{"formula": "calcium iridium boride Ca2IrB", "sg": "R3m", "case": "neutral calcium vacancy (V_Ca) (site 2 of 2), simulation box of 28 atoms", "xc": "GGA-PBEsol", "DOS within ~0.4 eV of E_F [states/eV per atom]": 0.592}